Calculated properties

formula; symmetry; method; remark; computed energy gap [eV]
LaBiAl2O6; Imm2; DFT-LDA; doubtful: this method may have relaxed the cell to another structure than the given one; 2.65